tetragonal Fr2YbF4 (I4/mmm, tetragonal) by DFT-r2SCAN → nearest-neighbour bond length d(Yb–F) 2.27 Å, nearest-neighbour bond length d(Fr–F) 3.12 Å
monoclinic Sr3PtCu (P21/m, monoclinic) by DFT-r2SCAN → nearest-neighbour bond length d(Pt–Cu) 2.55 Å, nearest-neighbour bond length d(Sr–Pt) 3.05 Å, nearest-neighbour bond length d(Sr–Cu) 3.11 Å
tetragonal Pd4ZnIn3 (P4/mmm, tetragonal) by DFT-r2SCAN → nearest-neighbour bond length d(Pd–Zn) 2.68 Å, nearest-neighbour bond length d(Pd–In) 2.80 Å
orthorhombic FrClF4 (Immm, orthorhombic) by DFT-r2SCAN → nearest-neighbour bond length d(Cl–F) 1.81 Å, nearest-neighbour bond length d(Fr–F) 3.07 Å
orthorhombic Cs2MnSiS4 (Fddd, orthorhombic) by r2SCAN+rVV10 → nearest-neighbour bond length d(Si–S) 2.14 Å, nearest-neighbour bond length d(Mn–S) 2.39 Å, nearest-neighbour bond length d(Cs–S) 3.52 Å
tetragonal ScHf2Ga2 (P4/mbm, tetragonal) by DFT-r2SCAN → nearest-neighbour Ga–Ga distance 2.52 Å, nearest-neighbour bond length d(Hf–Ga) 2.78 Å, nearest-neighbour bond length d(Sc–Ga) 2.85 Å
monoclinic YAgW2O8 (P2/c, monoclinic) by DFT-r2SCAN → nearest-neighbour bond length d(W–O) 1.77 Å, nearest-neighbour bond length d(Y–O) 2.23 Å, nearest-neighbour bond length d(Ag–O) 2.32 Å
hexagonal Zr5FePb3 (P63/mcm, hexagonal) by DFT-r2SCAN → nearest-neighbour bond length d(Zr–Fe) 2.67 Å, nearest-neighbour Zr–Zr distance 2.96 Å, nearest-neighbour bond length d(Zr–Pb) 3.00 Å